{"formula": "rhombohedral Sc₈C₃OSe₄", "sg": "R3̄m", "xc": "DFT (r2SCAN)", "N(E_F) [per eV per atom]": 0.29}
{"formula": "trigonal Ti₃Se₂S₄", "sg": "P3m1", "xc": "r²SCAN+rVV10", "N(E_F) [per eV per atom]": 0.12}
{"formula": "orthorhombic Y₂ScRhPd₂Sn₃", "sg": "Amm2", "xc": "DFT (r2SCAN)", "N(E_F) [per eV per atom]": 0.38}
{"formula": "Y2RhPd3Ge4", "sg": "P-4m2", "xc": "DFT (r2SCAN)", "N(E_F) [per eV per atom]": 0.52}
{"formula": "trigonal Zr₂Ni₆Al", "sg": "P3̄m1", "xc": "DFT (r2SCAN)", "N(E_F) [per eV per atom]": 0.50}
{"formula": "Ba2AgGa3Ge4", "sg": "P-4m2", "xc": "DFT (r2SCAN)", "N(E_F) [per eV per atom]": 0.35}
{"formula": "FeCo2Pt9", "sg": "P4/mmm", "xc": "DFT (r2SCAN)", "N(E_F) [per eV per atom]": 0.72}
{"formula": "trigonal ordered Hf₀.₅Ti₀.₅As", "sg": "P3̄m1", "xc": "DFT (r2SCAN)", "N(E_F) [per eV per atom]": 0.38}
{"formula": "tetragonal HfNi₄P₂", "sg": "P4₂/mnm", "xc": "DFT (r2SCAN)", "N(E_F) [per eV per atom]": 0.77}
{"formula": "orthorhombic ordered Nb₃W₀.₅Mo₀.₅", "sg": "Amm2", "xc": "DFT (r2SCAN)", "N(E_F) [per eV per atom]": 1.03}
{"formula": "rhombohedral Sc₄AuZnGa₂", "sg": "R3̄m", "xc": "DFT (r2SCAN)", "N(E_F) [per eV per atom]": 0.59}
{"formula": "TiNi5Ge", "sg": "P4/mmm", "xc": "DFT (r2SCAN)", "N(E_F) [per eV per atom]": 0.20}
{"formula": "Fe2Ni8As", "sg": "C2/m", "xc": "DFT (r2SCAN)", "N(E_F) [per eV per atom]": 0.74}
{"formula": "tetragonal Sc₂NbNi₉", "sg": "P4/mmm", "xc": "DFT (r2SCAN)", "N(E_F) [per eV per atom]": 0.34}
{"formula": "monoclinic Ag₂ZnGa₅", "sg": "C2/m", "xc": "DFT (r2SCAN)", "N(E_F) [per eV per atom]": 0.29}
{"formula": "cubic ZrRuRhIn", "sg": "F4̄3m", "xc": "DFT (r2SCAN)", "N(E_F) [per eV per atom]": 0.091}
{"formula": "Ni2AgGa", "sg": "P4/mmm", "xc": "DFT (r2SCAN)", "N(E_F) [per eV per atom]": 0.25}
{"formula": "cubic TlCrBr₃", "sg": "Pm3̄m", "xc": "r²SCAN+U+rVV10", "N(E_F) [per eV per atom]": 0.16}
{"formula": "orthorhombic Sr₂AgGa₃", "sg": "Pmm2", "xc": "DFT (r2SCAN)", "N(E_F) [per eV per atom]": 0.29}
{"formula": "tetragonal Ba₂Au₄In₃Ge", "sg": "P4̄m2", "xc": "DFT (r2SCAN)", "N(E_F) [per eV per atom]": 0.55}
{"formula": "tetragonal LaRhSbO", "sg": "P4/nmm", "xc": "DFT (r2SCAN)", "N(E_F) [per eV per atom]": 0.52}
{"formula": "tetragonal Cu₂HgSnTe₄", "sg": "I4̄2m", "xc": "r²SCAN+rVV10", "N(E_F) [per eV per atom]": 0.027}
{"formula": "Mg3Ir2Ga9", "sg": "Immm", "xc": "DFT (r2SCAN)", "N(E_F) [per eV per atom]": 0.23}
{"formula": "orthorhombic Cr₅Ir", "sg": "Cmmm", "xc": "DFT (r2SCAN)", "N(E_F) [per eV per atom]": 0.62}